gaseous GaMe2(OH2), name: aquadimethylgallium by binary-encounter-Bethe (BEB) theory on G0W0 levels//ωB97X-D3(BJ) (remark: not checked against measurements) => electron-impact total ionization cross section (TICS) at 8 eV 0.340 Å², electron-impact total ionization cross section (TICS) at 10 eV 0.830 Å², electron-impact total ionization cross section (TICS) at 12 eV 1.45 Å², electron-impact total ionization cross section (TICS) at 15 eV 2.85 Å², electron-impact total ionization cross section (TICS) at 20 eV 5.65 Å², electron-impact total ionization cross section (TICS) at 30 eV 9.53 Å²
Zn-Hf co-doped wurtzite AlN with 8.33% Zn and 8.33% Hf on the cation sites, (0001) thin film, 0% epitaxial strain, one Al40Zn4Hf4N48 SQS supercell, lowest unconstrained path found for ferroelectric switching of 48 f.u. by HSE06 on r2SCAN+rVV10 geometries (remark: not checked against measurements) => polarization switching barrier 80.1 meV per formula unit
glassy Ga2O3, O atom (bonded to 4 Ga at 1.83 to 2.03 Å), quenched sample no. 6, free of defects by HSE06 on r2SCAN geometries (remark: such values missed their lab check; a learned potential made the glass) => C_Q (e²qQ/h) of ¹⁷O -2.09 MHz
hydroxylated wurtzite ZnO(0001) surface with 5.6 OH per nm² in bridge sites, surface Zn atom (bonded to 3 O, and to F of the adsorbate; 1.2 Å below the adsorbate-free surface's top heavy atom) beside reacted NF3 (split into NO (with O from the slab, on O) and 3 × F (on Zn)), areal coverage of 0.92 per square nanometer by PBEsol ΔSCF on r2SCAN+rVV10 geometries (remark: its lab check passed, but had no case like this; the slab has an unscreened polarization field; the slab's own field lowers the top's lines by roughly 0.2 eV against the substrate's; its calibration, in a metal, may not carry over; other products may be lower) => Zn 2p3/2 core ionization energy (relative to the vacuum level of the surface with no adsorbate, calibrated using one experimental peak) 1024.20 eV
perovskite-type BaTiO3 in which tantalum replaces 1 of the titanium atoms and nitrogen replaces 1 of the oxygen atoms in 8 formula units, zero-stress geometry with Cm symmetry, lowest-energy atomic arrangement found, axes chosen so that apc ≤ bpc ≤ cpc by r2SCAN+rVV10 (remark: not checked against measurements; includes local shifts around the defects) => mean polar off-centring of titanium along the a axis 0.090 angstrom, mean polar off-centring of titanium along the b axis 0.090 angstrom, site-averaged Ti polar displacement δc 0.127 angstrom
amorphous In-Zn oxide (In:Zn = 1:3), Zn atom (bonded to 4 O; 2.42 Å from the defect) at two interstitial H from a split H2 (charge 0; as one H on metal and a hydroxyl; the metals nearest to either H are Zn at 1.6 Å, Zn at 2.3 Å, Zn at 2.4 Å, Zn at 2.4 Å and Zn at 2.6 Å) by DFT-r2SCAN (remark: such values missed their lab check; a learned potential made the glass) => zinc-67 quadrupolar coupling C_Q 8.0 MHz, asymmetry ηQ of the quadrupole coupling tensor 0.69
amorphous InGaO_x (In/Ga = 1/1), In atom (bonded to 6 O; 3.22 Å from the defect) at interstitial H (charge +1; as a hydroxyl; nearest metals Ga at 2.4 Å, Ga at 2.5 Å, Ga at 2.5 Å, Ga at 2.6 Å and In at 3.2 Å) by HSE06 on r2SCAN geometries (remark: such values missed their lab check, which had only other elements; a learned potential made the glass) => C_Q(¹¹⁵In) -54 MHz
germanium dangling bond with two Si back-bonds and one Ge back-bond near the SiO2/Si0.5Ge0.5(001) interface, Si0.5Ge0.5 relaxed, 0.5 Å into the Si0.5Ge0.5 from interface 2, total charge 0, reaction: Ge• + HCl → Ge-Cl + H by DFT-r2SCAN (remark: one path at one site in one model; a route with other bond changes is lower; the released atom ends up bonded, not free; not checked against measurements) => ΔE‡ (forward) 0.50 eV, backward barrier 1.20 eV
MoO2Cl2 adsorbed on AlN(0001), with three F for every four top Al atoms, coverage 1.00 per nm², intact by ωB97M-V//r2SCAN+rVV10 (remark: not checked against measurements; the slab has an unscreened polarization field; a bond of the surface opens) => binding energy to the surface (negative if bound) -2.73 eV
amorphous In-Ga-Zn oxide (In:Ga:Zn = 2:1:3), 11 non-hydroxyl O atoms (those within 4 Å of the defect) at interstitial H (charge +1; as a hydroxyl; nearest metals Zn at 2.5 Å, Zn at 2.5 Å, Zn at 2.6 Å, In at 2.7 Å and In at 3.2 Å) by DFT-r2SCAN (remark: not checked against measurements; a learned potential made the glass; includes a lasting rearrangement of the glass; without the cell's charged background, about 0.2 eV higher per unit of positive charge) => average initial-state O 1s core-level binding energy shift relative to the same atoms in the defect-free structure 0.12 eV
diffusion of the substitutional Ti–Rh-vacancy pair along the Σ3 (111)[1-10] STGB of CsCl-type RhAl by RPBE (remark: not checked against measurements; not relaxed in its magnetic state) => segregation energy referenced to the identical defect in bulk RhAl (negative values favor segregation) -1.57 eV
isolated W adatom on a 1T-PtS2 monolayer by r2SCAN+rVV10 (remark: the adatom is metastable, as it's lower once it enters or rearranges the surface; the program warned about an electronic state) => adatom–S bond length (shortest) at the most stable site 2.29 angstrom, adatom height at the lowest-energy site, relative to the outermost atom of the clean surface 0.23 angstrom, atoms-in-molecules (AIM) charge at the lowest-energy site 1.51 e, adatom local spin magnetic moment, magnitude, by Hirshfeld analysis at the energetically most favourable site 1.21 Bohr magnetons